Simulation summary

Q: What does DFT-r2SCAN give for an H atom (neighbours Zn at 1.53 Å (which has 2 O); nearest O at 2.53 and 2.85 Å) at an O vacancy holding one H (charge 0; as H on metal; the missing O was bonded to 1 Ga and 2 Zn; nearest metals Zn at 1.8 Å, Ga at 1.9 Å, Zn at 2.0 Å, Zn at 2.7 Å and Zn at 3.3 Å) in InGaZnO4 with an amorphous structure (remark: a learned potential made the glass; it may ionize in a larger cell; this form is never the stable one in HSE06)?
A: The net s spin on the atom (in its PAW sphere) is 0.039 electrons.